Computed values

Zr$_8$C$_2$N$_3$ (C2/m, no. 12) by DFT (r2SCAN) → volumetric mass density 6.64 g/cm³, energy above the convex hull of competing phases 97 meV/atom, E$_{coh}$ per atom 6.99 eV/atom, DOS at E$_F$ 0.48 per eV per atom
(C2H6)(CH4)(HCl)2(PCl2F) (P-1) by r2SCAN+rVV10 → volumetric mass density 1.39 g/cm³, energy above the convex hull of competing phases 34 meV/atom, E$_{coh}$ per atom 3.42 eV/atom
CaY$_5$P$_2$S$_4$ (P$\bar{3}$m1, no. 164) by DFT (r2SCAN) → volumetric mass density 4.24 g/cm³, energy above the convex hull of competing phases 6 meV/atom, E$_{coh}$ per atom 5.65 eV/atom, DOS at E$_F$ 0.31 per eV per atom
Mg$_2$Cu$_3$Zn (P6$_3$/mmc, no. 194) by DFT (r2SCAN) → volumetric mass density 5.87 g/cm³, energy above the convex hull of competing phases -3 meV/atom, E$_{coh}$ per atom 2.94 eV/atom, DOS at E$_F$ 0.34 per eV per atom